{"compound": "Ag2F7NiZn", "space_group": "Imma", "method": "PBE+U", "formation enthalpy [eV atom⁻¹]": -1.95}
{"compound": "Sc6AlN7", "space_group": "C2/m", "method": "DFT (PBE)", "remark": "doubtful: it includes the strain energy of another functional's geometry", "formation enthalpy [eV atom⁻¹]": -2.00}